First-principles data

Q: What does DFT-PBEsol give for the titanium molybdenum nitride TiMoN2 in P-6m2, hexagonal?
A: The density of states within about 0.4 eV of the Fermi level is 0.334 states/eV per atom.

Q: What does DFT-PBE give for Hf2AgCd in P4mm (under -1.5% of biaxial strain in the (001) plane)?
A: The density of states within about 0.4 eV of the Fermi level is 0.488 states/eV per atom.

Q: What does DFT-PBE give for the barium tantalum titanium oxide Ba3TaTi2O9 in P-3m1, trigonal?
A: The density of states within about 0.4 eV of the Fermi level is 0.211 states/eV per atom.

Task: estimate the DFT-PBE result for ordered W0.75Mo0.25N in P3m1, trigonal.
Answer: density of states within about 0.4 eV of the Fermi level 0.689 states/eV per atom

Task: estimate the DFT-PBE result for GeSi3C3Sn in P3m1, trigonal.
Answer: density of states within about 0.4 eV of the Fermi level 0.126 states/eV per atom

Task: estimate the revPBE result for SnGe3 in P63mc.
Answer: density of states within about 0.4 eV of the Fermi level 0.073 states/eV per atom

Q: What does rSCAN give for a Nb substitutional on Mo in ordered W0.5Mo0.5 in Cmmm, orthorhombic (dopant: Nb, 25%)?
A: The density of states within about 0.4 eV of the Fermi level is 0.460 states/eV per atom.

Task: estimate the DFT-PBEsol result for an Al substitutional on Si (site 1 of 2) in WSiC2 in P3m1, trigonal (substitution level 1/8).
Answer: density of states within about 0.4 eV of the Fermi level 0.323 states/eV per atom

Q: What does DFT-PBE give for the indium silver oxide InAg3O2 in R-3m, rhombohedral?
A: The density of states within about 0.4 eV of the Fermi level is 0.107 states/eV per atom, the shear modulus (Hill average) is 4.88 GPa, the Young's modulus (Hill average) is 14.10 GPa, the elastic constant C11 is 45.08 GPa, the elastic constant C12 is 33.80 GPa and the elastic constant C13 is 44.97 GPa.

Q: What does WC give for the tantalum vanadium hydride TaVH in Cm, monoclinic?
A: The density of states within about 0.4 eV of the Fermi level is 0.614 states/eV per atom.

Task: estimate the rev-vdW-DF2 result for ordered Ti0.5Hf0.5Se2 in P-3m1, trigonal.
Answer: density of states within about 0.4 eV of the Fermi level 0.245 states/eV per atom

Q: What does vdW-DF-cx give for a neutral Se vacancy (site 2 of 3) in Pt4S3Se3Te2 in Pm (24-atom cell)?
A: The density of states within about 0.4 eV of the Fermi level is 0.322 states/eV per atom.

Q: What does DFT-PBE give for Ni3Au2Cd3 in Pmmm?
A: The density of states within about 0.4 eV of the Fermi level is 0.599 states/eV per atom.

Q: What does DFT-PBEsol give for a P substitutional on N (next to 1 Hf, 3 Nb and 2 Ta) in hafnium tantalum niobium nitride HfTaNb4N6 in Pm, monoclinic (substitution level 1/12)?
A: The density of states within about 0.4 eV of the Fermi level is 0.304 states/eV per atom.

Task: estimate the DFT-PBEsol result for F substituting for H in delta-TiH2 in Fm-3m (1 in 16).
Answer: density of states within about 0.4 eV of the Fermi level 0.529 states/eV per atom

Task: estimate the DFT-PBEsol result for an Al substitutional on Si in TiGeSi in F222, orthorhombic (substitution level 1/12).
Answer: density of states within about 0.4 eV of the Fermi level 0.390 states/eV per atom